{"compound": "SiGe(110) covered by PdSb2", "method": "r2SCAN", "areal energy density of the interface [J/m^2]": 0.61}
{"compound": "β-Ga2O3(001) covered by RhBi", "method": "r2SCAN", "areal energy density of the interface [J/m^2]": 1.61}